intermediate of the gas-phase reaction CoCp2 + Si(OH)3(Si(OH)3) → Co(Si(OH)3)Cp + Si(OH)3(cyclo[CHCHCHCHCH]), doublet, whose only reacting bonds are the old Co-C and the new Co-Si; second reactant: a molecular model of an oxygen vacancy, which is an Si-Si bond; surface modeled: silica by ωB97X-D3(BJ) -> Co-C distance (bond that the reaction breaks) 2.04 Å, Co-C Mayer bond order (bond that the reaction breaks) 1.40, Si-Si distance (bond that the reaction breaks) 2.90 Å, Si-Si Mayer bond order (bond that the reaction breaks) 0.14, Co-Si distance (bond that the reaction forms) 2.23 Å, Co-Si Mayer bond order (bond that the reaction forms) 0.79